First-principles data

The (100) face of AsCu2GaSe4 (#121) (11.4 Å film) was studied in HSE06, where its electron work function equals 6.0 eV.